Simulation summary

MACE-MPA-0 (machine-learned potential) run on ordered AlSb₀.₂₅As₀.₇₅ in Amm2 finished: ΘD (elastic) = 323.4 K
r2SCAN+D4 run on C₈H₆I₄ in P1̄ finished: lowest optical phonon frequency at Γ (imaginary shown as negative) = 25.29 cm^-1, relative permittivity εr (electronic contribution, averaged over directions) = 3.826, static refractive index n(0) averaged over directions = 1.956
SevenNet-0 (machine-learned potential) run on TiV₃In₂C₂ in P3m1 finished: atomic volume = 13.8 Å^3/atom
BEEF-vdW run on Cd2Mg3S3Se2 in Imm2, -1.6% biaxial strain in the (010) plane finished: hole conductivity effective mass (directional harmonic mean) = 0.528 m₀
r2SCAN+D3(BJ) run on As₄Se₂S₃ in C2/c, under uniaxial strain of -3.6% in the [100] direction finished: lattice parameter a = 9.629 Å, cell parameter along the b axis = 11.16 Å, c lattice constant = 8.823 Å, theoretical density = 4.108 g cm⁻³, mean nearest-neighbor separation = 2.298 Å, minimum distance from Se to its nearest neighbors = 2.352 Å
DFT (PBEsol) run on Ag₂CuSnTe₄ in Fmm2 finished: DOS within ~0.4 eV of EF = 0.422 states/eV per atom
mBJ run on In₄SiO₈ in C2/m, at 4 GPa finished: calculated band gap = 3.24 eV
MS1 run on C₆H₁₂N₃OP in R3m finished: me* = 1.09 m₀
r2SCAN meta-GGA run on Na₂ScTiO₄ in P2/m, (001)-plane biaxial strain: +2.4% finished: longest Ti bond length in the first coordination shell = 2.117 Å, out-of-plane strain ε⊥ for the (001) orientation = -1.559 %
PET-OMat-S (machine-learned potential) run on NaVBr₆ in F4̄3m finished: atomic volume = 34.0 Å^3/atom
r2SCAN meta-GGA run on AuZn₂Ga in P4/mmm finished: atomic volume = 16.0 Å^3/atom
r2SCAN meta-GGA run on HfTaGe in I4/mmm finished: formation enthalpy = -0.63 eV per atom